Calculated properties

r²SCAN gives monoclinic HfTi2Ni3PdAs4 in Pm, #6 a N(EF) including spin-orbit coupling of 0.16 per eV per atom. HSE06 gives orthorhombic YF3 in Pnma a calculated band-gap energy of 10.3 eV. r²SCAN predicts that monoclinic ThCN in C2/m, #12 has a hole effective mass along a of 0.66 m₀ and an effective hole mass parallel to b of 0.68 m₀. r2SCAN+U gives triclinic Gd3UO7 in P-1, #2 a density-of-states mass of conduction electrons of 11 m₀, an effective density of states in the conduction band at 300 K of 8.5e+20 cm⁻³, a gap to the next-higher conduction band in the same spin channel of 0.00 eV, a separation between the spin-up and spin-down conduction band minima of 0.14 eV, a hole density-of-states effective mass of 15 m₀ and an effective density of states in the valence band at 300 K of 1.4e+21 cm⁻³.